{"compound": "B6Co21Hf2", "space_group": "#225", "method": "PBEsol+DMFT at 600 K with a fixed double counting", "magnetic-ion PDOS normalized to the total DOS at the poorer DMFT gap edge (0 when the gap is absent or determined by a wide band) [%]": 0.00, "mean persistent Co moment (DMFT) [μ_B]": 0.43}